With LDA, we obtain for the (010) surface of CsRb4F5 (C2/m) (6.0 Å film) (remark: doubtful: it includes the strain energy of another functional's geometry) an E_surf of 0.55 J/m².

Calculations on the (112̄0) facet of NaBC (No. 194) (7.0 Å thick film) with r2SCAN yield an E_surf of 1.47 J/m².